Computed values

compound, symmetry, system, theory, result
FeSi-type RuSi, "P2_13, #198", T/K = 600, DFT (r2SCAN), median free path (heat carriers) 27 nm; median speed (heat carriers) 3.5 km/s; median lifetime (heat carriers) 6.9 ps
LiSrNiF6, "P-31c, #163", -, r2SCAN+U and PBEsol+U, highest polar longitudinal frequency 576 cm-1
spinel ZnFeCrO4, "Imma, #74", T/K = 600, r2SCAN+U, lattice thermal conductivity (a) 11 W/(m K); lattice thermal conductivity (b) 12 W/(m K); lattice thermal conductivity (c) 11 W/(m K)
AlSbO4, "Cmmm, #65", CB electrons, HSE06+SOC, Seebeck coefficient at 300 K (doping 1e+18 per cm³) -347 μV/K; Seebeck coefficient at 300 K (doping 1e+19 per cm³) -163 μV/K; Seebeck coefficient at 300 K (doping 1e+20 per cm³) -46 μV/K